DFT results

* Cd$_{3}$SeS$_{2}$ (space group #43), F$_{S}$ defect, Wyckoff site 8a, x = 0, y = 0, z = 0.63: r2SCAN+rVV10 with HSE06 band edges (remark: further charges may be stable) (+1/−1) defect level above the top of the valence band 1.82 eV, (+1/−1) defect level below the bottom of the conduction band 0.07 eV